Calculated properties

When an intermediate in the gas-phase addition of BCl₃ to OsO₄ to form OsO₃(BCl₂O)Cl (in the singlet state, with the new bonds and those yet to be cleaved) is calculated with ωB97X-D3(BJ), the B-Cl distance (bond that the reaction breaks) is 1.91 Å, the B-Cl Mayer bond order (bond that the reaction breaks) is 0.91, the Os-Cl distance (bond that the reaction forms) is 2.72 Å, the Os-Cl Mayer bond order (bond that the reaction forms) is 0.34, the B-O distance (bond that the reaction forms) is 1.55 Å and the B-O Mayer bond order (bond that the reaction forms) is 0.74.